Simulation summary

YAu (#63)
functional: DFT-PBE
incompressibility: 82 GPa